{"compound": "Al2Ga2NP3", "space_group": "P3m1", "method": "PBEsol", "remark": "doubtful: the gap is so narrow that the bands may be crossed or inverted", "calculated band gap [eV]": 0.10}
{"compound": "VCrCa2O6", "space_group": "C2/m", "method": "r2SCAN", "formation energy [eV/atom]": -2.93}
{"compound": "NiMnGe", "space_group": "P63/mmc", "system": "magnetic moments in a 90° spiral", "method": "HSE06", "net magnetic moment [μB/atom]": 0.00}
{"compound": "PbRhF6", "space_group": "R-3", "method": "LDA", "net magnetic moment [μB/atom]": 0.12}
{"compound": "Ga2Ni3IrMn2", "space_group": "P-4m2", "method": "rev-vdW-DF2", "net magnetic moment [μB/atom]": 1.00}
{"compound": "zinc tungstate (ZnWO4)", "space_group": "I41/a", "method": "PBEsol", "formation energy [eV/atom]": -1.86, "measured": "ZnWO4 (P2/c): formation enthalpy -1235 kJ/mol (298 K)"}
{"compound": "BiSc2Y2S3", "space_group": "Cmmm", "method": "PBEsol", "density of states within about 0.2 eV of the Fermi level [states/eV per atom]": 0.429, "shear modulus (Hill average) [GPa]": 43.60, "Young's modulus (Hill average) [GPa]": 112.5, "Poisson's ratio (Hill average)": 0.290, "longitudinal speed of sound in a polycrystal [km/s]": 5.116, "transverse speed of sound in a polycrystal [km/s]": 2.781}
{"compound": "SrHfTeO6", "space_group": "P312", "method": "r2SCAN", "remark": "doubtful", "hole mass (harmonic mean over directions) [m_e]": 5.136}
{"compound": "MoAl6O12", "space_group": "R-3", "method": "r2SCAN", "lattice constant a [Å]": 8.590, "lattice constant c [Å]": 8.039, "density [g/cm³]": 4.362, "mean distance to the nearest neighbour [Å]": 1.863}
{"compound": "C6Br3F3", "space_group": "C2/c", "method": "r2SCAN+D3(BJ)", "formation energy [eV/atom]": -0.46}
{"compound": "Cd2HgSeTe2", "space_group": "Imm2", "method": "r2SCAN+SOC", "volume [Å³/atom]": 26.6}
{"compound": "NbCoMnSi2", "space_group": "I-4m2", "method": "LDA", "remark": "not the ground state; doubtful; without LO-TO splitting", "highest zone-center phonon frequency [cm-1]": 534}